## CoPt2NiGe4 [#6]
PBEsol results
volume per atom: 14.5 Å³/atom

## CdZnW2O8 [#3], at p = 20 GPa
GLLB-SC results
calculated lowest direct bandgap: 4.711 eV